Q: What does ωB97M-V//ωB97X-D3(BJ) give for the gas-phase Cl-loss channel [CFCl]⁺ → [CF]⁺ + Cl (remark: not checked against measurements)?
A: The dissociation energy at 0 K is 2.44 eV.

Q: What does scalar-relativistic r²SCAN give for an isolated pair of neutral Ag and Pb atoms (lowest electronic state found)?
A: The highest occupied orbital energy (0.4 Å apart) is -3.20 eV, the highest occupied orbital energy (0.45 Å apart) is -5.46 eV, the highest occupied orbital energy (0.5 Å apart) is -5.52 eV, the highest occupied orbital energy (0.6 Å apart) is -2.43 eV, the highest occupied orbital energy (0.7 Å apart) is -3.17 eV and the highest occupied orbital energy (0.8 Å apart) is -4.32 eV.

Q: What does HSE06 on r²SCAN geometries give for an O atom (of a hydroxyl; neighbours Ga at 1.88 Å (which has 4 O), In at 2.15 Å (5 O); H at 0.993 Å; 0.99 Å from the defect) at an O vacancy holding two H (charge +2; as one H on metal and a hydroxyl; the missing O was bonded to 2 In and 2 Zn; nearest metals Zn at 1.9 Å, Zn at 2.0 Å, In at 2.3 Å, In at 2.7 Å and Ga at 3.5 Å) in amorphous InGaZnO4 of low density (5.24 g/cm³) (remark: such values missed their lab check; a learned potential made the glass)?
A: The quadrupole coupling C_Q of ¹⁷O is 6.08 MHz and the field-gradient asymmetry η is 0.74.

Task: estimate the r²SCAN+rVV10 result for H2O adsorbed on a full inhibitor layer of hexanethiol (bound by HexSH + OH* → C6H13S* + H2O; 4.2 per nm²) on amorphous HfO2 with 6.7 OH per nm² (1.19 nm² cell) (remark: one patch of a glass that a learned potential made).
Answer: shortest distance from the molecule's O to the surface's Hf 2.42 Å, shortest distance from the molecule's H to the surface's O 2.18 Å and net Bader charge of the adsorbed molecule 0.01 e